Within DFT (r2SCAN), Ir4 La2 Nb1 Si3 in P-4m2 is found to have a DOS(E_F) of 0.67 per eV per atom.